First-principles data

NH2NH adsorbed on Ru(0001) precovered with 11.8 F per nm², 1.02 nm² cell | rev-vdW-DF2 | shortest N–Ru bond length between adsorbate and surface 2.09 Å | N-H bond length of the adsorbed species 1.04 Å | r(N–N) within the adsorbate 1.43 Å